r2SCAN gives a (100) slab of ScHf2Zn9 (around 8 Å in thickness, indices relative to the ordered structure's axes) a work function of 4.13 eV.